Computed values

HISS gives a Ca-for-La substitution (CaLa) in orthorhombic LaInO3 (substituted fraction x = 1/8) a calculated widest gap near the Fermi level of 4.966 eV, a calculated gap between filled and empty levels of 0.000 eV and a largest spin moment on one atom of 0.102 μB.